Calculated properties

V8AlGe2 in C2/m, (001) surface, 5.6 Å film by hybrid DFT (HSE06) (remark: doubtful: it includes the strain energy of another functional's geometry) → surface energy 2.7 J/m²
AlNiPt2Co2 (110) surface in P4mm, slab thickness = 3.8 Å by PET-OMat-S (machine-learned potential) → surface energy 1.9 J/m²